When a Ga atom (bonded to 4 O at 1.79 to 1.90 Å) in amorphous InGaZnO4 of low density (5.53 g/cm³) (defect-free, quenched sample 8) is calculated with LAK on r2SCAN geometries (remark: such values missed their lab check; a learned potential made the glass), the quadrupole coupling C_Q of ⁷¹Ga is -15.5 MHz.
We ran r2SCAN with semicore states on a Ga atom (bonded to 5 O at 1.90 to 2.02 Å) in amorphous indium gallium zinc oxide with an atomic ratio of In:Ga:Zn = 1:2:1 (undefected host, quenched structure no. 4) (remark: such values missed their lab check; a learned potential made the glass) and found that its quadrupole coupling C_Q of ⁷¹Ga is -15.2 MHz.
We ran LAK on r2SCAN geometries on a Ga atom (bonded to 4 O; to 5 O without the defect; 2.38 Å from the defect) at an O vacancy (charge 0; the missing O was bonded to 1 In and 3 Ga; nearest metals Ga at 1.3 Å, In at 2.2 Å, Ga at 2.4 Å, Ga at 3.0 Å and In at 3.5 Å) in amorphous In-Ga oxide (In:Ga = 1:5) (remark: such values missed their lab check; a learned potential made the glass) and found that its quadrupole coupling C_Q of ⁷¹Ga is 20.3 MHz.
We ran HSE06 on r2SCAN geometries on a Ga atom (bonded to 5 O; to 6 O without the defect; 2.45 Å from the defect) at an O vacancy holding two H (charge +2; as one H on metal and a hydroxyl; the missing O was bonded to 1 In, 1 Ga and 2 Zn; nearest metals In at 1.8 Å, Zn at 2.0 Å, Zn at 2.2 Å, Ga at 2.4 Å and Zn at 3.6 Å) in amorphous indium gallium zinc oxide with an atomic ratio of In:Ga:Zn = 2:1:1 (remark: such values missed their lab check; a learned potential made the glass) and found that its quadrupole coupling C_Q of ⁷¹Ga is 16.7 MHz.
When a Ga atom (bonded to 4 O; 2.69 Å from the defect) at an O vacancy (charge +2; the missing O was bonded to 3 Ga; nearest metals Ga at 2.1 Å, Ga at 2.1 Å, Ga at 2.3 Å, Ga at 2.7 Å and Ga at 3.1 Å) in a-Ga2O3 is calculated with LAK on r2SCAN geometries (remark: such values missed their lab check; a learned potential made the glass), the quadrupole coupling C_Q of ⁷¹Ga is 14.6 MHz.
When a Ga atom (bonded to 4 O; 2.99 Å from the defect) at an O vacancy holding one H (charge +1; as H on metal; the missing O was bonded to 1 In and 2 Ga; nearest metals Ga at 1.8 Å, In at 2.0 Å, Ga at 2.7 Å, Ga at 3.0 Å and In at 3.2 Å) in amorphous In-Ga-O with In:Ga = 1:1 is calculated with LAK on r2SCAN geometries (remark: such values missed their lab check; a learned potential made the glass), the quadrupole coupling C_Q of ⁷¹Ga is 10.0 MHz.
When a Ga atom (bonded to 4 O at 1.81 to 1.88 Å) (the higher in coupling of 2 such) in amorphous Ga-Zn-O with Ga:Zn = 1:2 (undefected host, quenched structure no. 1) is calculated with HSE06 on r2SCAN geometries (remark: such values missed their lab check; a learned potential made the glass), the quadrupole coupling C_Q of ⁷¹Ga is 16.2 MHz.
When a Ga atom (bonded to 4 O at 1.80 to 1.87 Å) (the 3rd highest in coupling of 4 such) in amorphous indium gallium zinc oxide with an atomic ratio of In:Ga:Zn = 1:3:6 (undefected host, quenched structure no. 3) is calculated with r2SCAN with semicore states (remark: such values missed their lab check; a learned potential made the glass; the sign means little, as η is near 1), the quadrupole coupling C_Q of ⁷¹Ga is 13.3 MHz.
We ran r2SCAN with semicore states on a Ga atom (bonded to 4 O at 1.79 to 1.92 Å) in amorphous indium gallium zinc oxide with an atomic ratio of In:Ga:Zn = 4:1:1 (undefected host, quenched structure no. 2) (remark: such values missed their lab check; a learned potential made the glass) and found that its quadrupole coupling C_Q of ⁷¹Ga is 19.9 MHz.
We ran HSE06 on r2SCAN geometries on a Ga atom (with a share of the trapped electrons; neighbours O at 1.84, 1.85 and 1.97 Å; nearest metal Ga at 2.46 Å; 1.34 Å from the defect) at an O vacancy (charge 0; the missing O was bonded to 1 In and 2 Ga; nearest metals Ga at 1.3 Å, Ga at 1.6 Å, In at 2.2 Å, In at 3.4 Å and Ga at 3.4 Å) in amorphous indium gallium zinc oxide with an atomic ratio of In:Ga:Zn = 1:4:1 (remark: such values missed their lab check; a learned potential made the glass) and found that its quadrupole coupling C_Q of ⁷¹Ga is 28.8 MHz and its field-gradient asymmetry η is 0.52.
When a Ga atom (with a share of the trapped electrons; neighbours O at 1.91, 1.93, 2.06 and 2.23 Å; nearest metal In at 2.68 Å; 1.56 Å from the defect) at an O vacancy (charge 0; the missing O was bonded to 1 In and 2 Ga; nearest metals Ga at 1.6 Å, In at 1.7 Å, Ga at 2.4 Å, Zn at 2.6 Å and In at 3.4 Å) in amorphous indium gallium zinc oxide with an atomic ratio of In:Ga:Zn = 3:1:1 is calculated with LAK on r2SCAN geometries (remark: such values missed their lab check; a learned potential made the glass), the quadrupole coupling C_Q of ⁷¹Ga is 19.5 MHz and the field-gradient asymmetry η is 0.24.
When a Ga atom (bonded to 4 O; 3.53 Å from the defect) at interstitial H (charge +1; as a hydroxyl; nearest metals Ga at 2.4 Å, Zn at 2.4 Å, Ga at 2.6 Å, Ga at 3.1 Å and Ga at 3.2 Å) in amorphous Ga-Zn-O with Ga:Zn = 5:1 is calculated with LAK on r2SCAN geometries (remark: such values missed their lab check; a learned potential made the glass), the quadrupole coupling C_Q of ⁷¹Ga is 16.2 MHz.
We ran LAK on r2SCAN geometries on a Ga atom (bonded to 4 O; 3.97 Å from the defect) at interstitial H (charge +1; as a hydroxyl; nearest metals Zn at 2.4 Å, Zn at 2.5 Å, In at 2.6 Å, Zn at 2.7 Å and Zn at 3.0 Å) in amorphous indium gallium zinc oxide with an atomic ratio of In:Ga:Zn = 1:3:2 (remark: such values missed their lab check; a learned potential made the glass; the sign means little, as η is near 1) and found that its quadrupole coupling C_Q of ⁷¹Ga is -17.4 MHz.
We ran HSE06 on r2SCAN geometries on a Ga atom (bonded to 5 O at 1.87 to 2.02 Å) in amorphous In-Ga-O with In:Ga = 3:1 (undefected host, quenched structure no. 1) (remark: such values missed their lab check; a learned potential made the glass) and found that its quadrupole coupling C_Q of ⁷¹Ga is 17.0 MHz.